{"compound": "one-OH-one-H-per-dimer Si(100)-(2×1) with all OH on the same side of the row, after 1.7 nm⁻² of the OH is displaced by F", "system": "removal of one surface atom as SiF2(g), 1.18 nm² slab cell", "method": "HSE06//r2SCAN+rVV10", "remark": "not checked against measurements; an upper bound", "E_rem, lowest value among the sites found, any ligands sourced from the surface [eV]": 4.94}
{"compound": "initially bare CoSi2(111), ending in a Si-Co-Si trilayer, after adsorbing 16.4 F per nm²", "system": "removal of one surface atom as SiF4(g), 1.10 nm² slab cell", "method": "r2SCAN+rVV10", "remark": "not checked against measurements; a rebuilt layer, which a real surface needn't reach; an upper bound; r2SCAN+rVV10's magnetism here may be an artefact", "E_rem, lowest value among the sites found, any ligands sourced from the surface [eV]": 0.95}
{"compound": "initially clean InP(110) with 4.1 adsorbed HF molecules per nm²", "system": "removal of one surface atom as PF3(g), 1.47 nm² slab cell", "method": "HSE06//r2SCAN+rVV10", "remark": "not checked against measurements; a rebuilt layer, which a real surface needn't reach; an upper bound", "E_rem, lowest value among the sites found, any ligands sourced from the surface [eV]": 1.82}
{"compound": "initially bare cubic TaN(100), after replacing 10.4 N per nm² by O", "system": "removal of one surface atom as TaO2(g), 0.77 nm² slab cell", "method": "RPBE//r2SCAN+rVV10", "remark": "not checked against measurements; a rebuilt layer, which a real surface needn't reach; an upper bound; its electronic state is in doubt; r2SCAN+rVV10's magnetism here may be an artefact; the starting surface has a lower form", "E_rem, lowest value among the sites found, any ligands sourced from the surface [eV]": 7.40}
{"compound": "Cl-adsorbed W(110) (θ = 4.7 Cl/nm², initially adsorbate-free surface)", "system": "removal of one surface atom as WCl4(g), 0.85 nm² slab cell", "method": "RPBE//r2SCAN+rVV10", "remark": "not checked against measurements; an upper bound", "E_rem, lowest value among the sites found, any ligands sourced from the surface [eV]": 7.47}
{"compound": "N-adsorbed Cu(110) (θ = 8.4 N/nm², initially adsorbate-free surface)", "system": "removal of one surface atom as Cu(g), 0.72 nm² slab cell", "method": "RPBE//r2SCAN+rVV10", "remark": "not checked against measurements; a rebuilt layer, which a real surface needn't reach; an upper bound", "E_rem, lowest value among the sites found, any ligands sourced from the surface [eV]": 3.31}
{"compound": "initially bare Si0.5Ge0.5(100), with buckled dimers (p(2×2)), after adsorbing 4.9 HF per nm²", "system": "removal of one surface atom as SiF3(g), 1.23 nm² slab cell", "method": "rev-vdW-DF2//r2SCAN+rVV10", "remark": "not checked against measurements; a rebuilt layer, which a real surface needn't reach; an upper bound; one random arrangement of the alloy", "E_rem, lowest value among the sites found, any ligands sourced from the surface [eV]": 3.19}
{"compound": "restructured surface of fluorine-containing amorphous HfO₂ following uptake of 1.7 HF per nm²", "system": "removal of one surface atom as HfF4(g), 1.20 nm² slab cell", "method": "HSE06//r2SCAN+rVV10", "remark": "not checked against measurements; a rebuilt layer, which a real surface needn't reach; an upper bound; one patch of a glass that a learned potential made", "E_rem, lowest value among the sites found, any ligands sourced from the surface [eV]": 3.03}
{"compound": "initially clean Ge(100)-p(2×2) with buckled dimers after adsorption of 6.3 HCl molecules per nm²", "system": "removal of one surface atom as GeCl4(g), 1.28 nm² slab cell", "method": "r2SCAN+rVV10", "remark": "not checked against measurements; a rebuilt layer, which a real surface needn't reach; an upper bound", "E_rem, lowest value among the sites found, any ligands sourced from the surface [eV]": 2.44}
{"compound": "HF-dosed m-ZrO₂(1̄11), initially clean, at an uptake of 1.5 HF nm⁻²", "system": "removal of one surface atom as H2O(g), 1.33 nm² slab cell", "method": "HSE06//r2SCAN+rVV10", "remark": "not checked against measurements; an upper bound", "E_rem, lowest value among the sites found, any ligands sourced from the surface [eV]": 1.76}
{"compound": "initially bare NiSi(010), in the setting Pnma, whose b is the shortest axis, after adsorbing 14.2 Br per nm²", "system": "removal of one surface atom as SiBr4(g), 1.13 nm² cell", "method": "r2SCAN+rVV10", "remark": "not checked against measurements; a rebuilt layer, which a real surface needn't reach; an upper bound; the starting surface has a lower form", "E_rem, lowest value among the sites found, any ligands sourced from the surface [eV]": 0.10}
{"compound": "otherwise clean, siloxane-terminated (0001) surface of α-quartz SiO₂ at an adsorbed HCl coverage of 1.4 nm⁻²", "system": "removal of one surface atom as H2O(g), 1.44 nm² slab cell", "method": "rev-vdW-DF2//r2SCAN+rVV10", "remark": "not checked against measurements; a rebuilt layer, which a real surface needn't reach; an upper bound", "E_rem, lowest value among the sites found, any ligands sourced from the surface [eV]": 4.74}